First-principles data

[rVV10] HfZrS3Te (P3m1): density of states within about 0.2 eV of the Fermi energy = 0.261 states/eV per atom, Hill-averaged shear modulus GH = 17.51 GPa, Hill Young's modulus EH = 44.98 GPa, C11 = 104.8 GPa, C12 = 24.69 GPa, C13 = 13.72 GPa